Calculated properties

Ba2Ag4Ga3Al (C222), neutral Ag monovacancy (VAg) (site 1 of 3), 30-atom cell / PBEsol / mean density of states in a window of roughly ±0.4 eV centred on EF: 0.597 states/eV per atom
(100)-oriented CaZrIr2Al surface (I-4m2), 6.3 Å film / vdW-DF3-opt1 (remark: doubtful) / mean density of states in a window of roughly ±0.2 eV centred on EF: 0.594 states/eV per atom
(10-10)-oriented Li3LaAs2 surface (P-3m1), 11.2 Å film / r2SCAN / E_vac − E_CBM: 3.4 eV
Sr3NiAg (P-1), neutral B interstitial (B_i), 30-atom cell, from the pure elements / vdW-DF2 (remark: doubtful: it includes the strain energy of another functional's geometry) / formation energy: -0.3 eV
Zr4As3N (Pm-3m) / PET-OMAD-S (machine-learned potential) / average volume per atom: 18 Å³ per atom
Mo2Se3Te (Pm), neutral Mo monovacancy (VMo) (next to 2 Mo, 5 Se and 1 Te), 24-atom cell / r2SCAN+D3(BJ) / mean density of states in a window of roughly ±0.4 eV centred on EF: 0.218 states/eV per atom
Zr2AgAl (P4/mmm), Tl atom occupying an Al lattice site (TlAl), 1 in 8 / r2SCAN / substitutional energy: 1.0 eV
TaVSi (P4/nmm) / r2SCAN / average volume per atom: 15 Å³ per atom
iron trialuminide (P42/mnm), Os atom occupying a Fe lattice site (OsFe), 1 in 8 / PET-OMat-S (machine-learned potential) / substitutional energy: -0.2 eV
AlGa3S6 (Cm) / r2SCAN / average volume per atom: 24 Å³ per atom
HfNbSn (I4/mmm), (100) surface, 4.0 Å film / r2SCAN+SOC / calculated band gap Eg: 0.0 eV
(110)-oriented BaCa3Ge2 surface (Pmc21), 8.6 Å film / LDA (remark: doubtful: it includes the strain energy of another functional's geometry) / surface energy γ: 0.7 J/m^2